Simulation summary

KMg2BiSe in P2_1/m was studied in HSE06 with spin-orbit coupling, on the junction's k-mesh, where its calculated junction material's electronic gap including spin–orbit effects equals 1.60 eV.

Mg4InGa3Sb4Se4 in Pm (donors: 5, acceptors: 5, bias: 0.3) was studied in HSE06 with spin-orbit coupling, on the junction's k-mesh, where its calculated junction material's electronic gap including spin–orbit effects equals 1.40 eV.

Within HSE06 with spin-orbit coupling, on the junction's k-mesh, MgGaSbSe in Pmn21 (donors: 5, acceptors: 5, bias: 0.3) is found to have a calculated junction material's electronic gap including spin–orbit effects of 1.58 eV.

Cd3ZnGe2Si2As8 in P-4 (donors: 10, acceptors: 10, bias: 0.3) was studied in HSE06 with spin-orbit coupling, on the junction's k-mesh, where its calculated junction material's electronic gap including spin–orbit effects equals 0.99 eV.

Ag2BeSiSe4 in I-4 (donors: 10, acceptors: 10, bias: 0.3) was studied in HSE06 with spin-orbit coupling, on the junction's k-mesh, where its calculated junction material's electronic gap including spin–orbit effects equals 2.39 eV.